a relaxation time of 10 fs in r2SCAN with spin-orbit coupling run on AlSnTe (R-3m), temperature: 600, doping: 20 finished: (S²σ)_max for electron doping (CRTA, τ = 10 fs, T = 600 K) = 38.1 μW/(cm K²)
a relaxation time of 10 fs in r2SCAN with spin-orbit coupling run on 1T-HfS2 (P-3m1) finished: (S²σ)_max for electron doping (CRTA, τ = 10 fs, T = 600 K) = 76.2 μW/(cm K²), (S²σ)_max for hole doping (CRTA, τ = 10 fs, T = 600 K) = 27.8 μW/(cm K²)
Boltzmann transport at a constant relaxation time (r2SCAN's bands fitted to HSE06's, with spin-orbit coupling) run on Li2PdH4 (I4/mmm) finished: (S²σ)_max for electron doping (CRTA, τ = 10 fs, T = 600 K) = 14.5 μW/(cm K²), (S²σ)_max for electron doping along the highest-PF axis (CRTA, τ = 10 fs, T = 600 K) = 16.8 μW/(cm K²), (S²σ)_max for hole doping (CRTA, τ = 10 fs, T = 600 K) = 44.4 μW/(cm K²), best-axis power factor S²σ at optimal hole doping at 600 K for a relaxation time of 10 fs = 79.8 μW/(cm K²), inertial (conductivity) effective mass at 10²¹ holes/cm³ and 600 K = 1.48 m_e, thermopower at 600 K for hole doping of 10²¹ cm⁻³ within the constant scattering time approximation = 153 μV/K
a relaxation time of 10 fs in r2SCAN run on Rb-Au-Bi compound Rb₂AuBi (Cmcm), temperature: 600, doping: 19 finished: (S²σ)_max for electron doping (CRTA, τ = 10 fs, T = 600 K) = 42.6 μW/(cm K²), (S²σ)_max for hole doping (CRTA, τ = 10 fs, T = 600 K) = 24.6 μW/(cm K²)
a relaxation time of 10 fs in r2SCAN run on Li3CuTiSe4 (P-42m), temperature: 600, doping: 21 finished: (S²σ)_max for electron doping (CRTA, τ = 10 fs, T = 600 K) = 19.2 μW/(cm K²), (S²σ)_max for hole doping (CRTA, τ = 10 fs, T = 600 K) = 25.3 μW/(cm K²)